Task: estimate the DFT-PBEsol result for Ti3Co2IrAl6 in No. 65 (remark: doubtful: it relaxed to a cell whose proportions differ from the given one's by over 8%).
Answer: cell volume per atom 14 Å3/atom